Simulation summary

α-zinc phosphide | LDA (remark: doubtful: it includes the strain energy of another functional's geometry) | energy of formation -0.09 eV/atom; vs observed: formation enthalpy -0.33 eV/atom (298 K)
LaZnSi in I-4m2, No. 119 | GGA-PBEsol | bulk modulus 83 GPa
AuBi2F12 in P-1, No. 2 | r2SCAN+D3(BJ) | density 6.731 g/cm³ | mean distance to the nearest neighbour 2.043 Å | lattice constant a 5.117 Å | lattice constant b 5.293 Å | lattice constant c 8.322 Å | mean distance from Bi to its 6 nearest neighbours 2.211 Å
Ti3Ga2N in P4_132, No. 213, C dopant on a N site, 1/4 substitution | PET-MAD-S 1.6 (machine-learned potential) | substitution energy 1.97 eV
Nb2VC2 in C2/m, (001) surface, 16.5 Å film | GGA-PBEsol | surface energy 2.87 J/m2
Ga8Te4SeS3 in Pm, Br substituting for Te (site 4 of 4), 1 in 8 | r2SCAN+D3(BJ) (remark: doubtful: the k-mesh, or the interpolation on it, may be too coarse) | mean distance from the doped site to its 3 nearest neighbours 2.672 Å
V3Se3S in Cm, No. 8 | MACE-MPA-0 (machine-learned potential) (remark: doubtful: it relaxed to a cell whose proportions differ from the given one's by over 8%) | volume 17.6 Å³/atom
Ni2GaGe2 in Pmmn, No. 59 | GGA-PBEsol | volume 13.9 Å³/atom
Hf5Zr2N2 in C2/m, O substituting for N, 1 in 8 | GGA-PBEsol | density of states within about 0.4 eV of the Fermi level 0.843 states/eV per atom
Hf3Zr2N4 in C2/m | TM | density of states within about 0.2 eV of the Fermi level 0.372 states/eV per atom
PdAg2GaF6 (110) in P-1, No. 2, 6.5 Å thick film | HSE (remark: doubtful: it includes the strain energy of another functional's geometry) | surface energy 0.31 J/m2
Sc2Ti2BiSb in I4mm, No. 107 | MS-B86bl | density of states within about 0.4 eV of the Fermi level 1.066 states/eV per atom